Computed values

Within r2SCAN+rVV10, the 6-cation-layer unsupported (101) slab of anatase TiO$_{2}$ (space group I41/amd) (2×1 cell, bare, doped with 2 La for Ti and 1 O vacancy per 39 Å² cell, dopants in the middle layers) (remark: not checked against measurements) is found to have a solution energy (taking up hexagonal La2O3 and giving off rutile TiO2) of 0.514 eV per La and a magnitude of the change on doping in the vacuum-level step of 0.58 eV.
an M-phase (P21/c) HfO$_{2}$ ($\bar{1}$11) film with 6 layers of metal ions and vacuum on both sides (bare, doped with 2 La for Hf and 1 O vacancy per 44 Å² cell, dopants in the second cation layer) was studied in LDA on r2SCAN+rVV10 geometries (remark: not checked against measurements; includes a move of the O vacancy to the surface), where its solution energy (taking up hexagonal La2O3 and giving off monoclinic HfO2) equals 0.488 eV per La and its change on doping in the vacuum-level step (face near the dopants minus far face) equals -0.02 eV.
Within LDA on r2SCAN+rVV10 geometries, an antipolar Pbca Hf$_{0.5}$Zr$_{0.5}$O$_{2}$ (001) slab in vacuum (6 cation layers) (indexed on a 10.0 × 5.2 × 5.1 Å cell, Hf and Zr in alternate planes, bare, doped with 1 La for Hf and 1 interstitial H per 53 Å² cell, dopants in the outermost cation layer) (remark: not checked against measurements; includes a lasting rearrangement of the host) is found to have a solution energy (taking up hexagonal La2O3 and H2O and giving off monoclinic HfO2) of -2.489 eV per La and a change on doping in the vacuum-level step (face near the dopants minus far face) of -0.45 eV.